Calculated properties

Task: estimate the ωB97M-V//ωB97X-D3(BJ) result for the reaction HCOCl(g) + e⁻ → CHCl⁺(g) + O(g) + 2e⁻ (remark: not checked against measurements).
Answer: 0 K thermochemical limit for the reaction 16.87 eV

Q: What does rev-vdW-DF2 give for the decomposition of chemisorbed or physisorbed CH₂N to surface-bound HCN and H on Al/Sc-terminated Al₃Sc(111) (remark: this method missed its lab check)?
A: The activation barrier relative to the adsorbed reactant is 1.00 eV.

Q: What does DFT (r2SCAN) give for sodium interstitial in amorphous MgSiO₃ (charge +1, mean over cells) (remark: a learned potential made the glass)?
A: The Bader charge on the sodium (Na) atom before migration is 0.90 e, the total spin moment at the initial state (IS) of the hop is 0 μ_B, the shortest interatomic distance to Na in the initial state of migration is 2.25 Å and the lattice strain energy of the amorphous network before the migration jump is 0.40 eV.

Q: What does DFT (r2SCAN) give for missing O atom near the interface of a SiO₂ film on Si(001) (3.9 Å into the amorphous SiO2 from interface 2, at a site bonded to 2 Si) (remark: one site in one model; shallow levels aren't counted)?
A: The thermodynamically stable charge state across the entire band gap of Si is 0.00 e.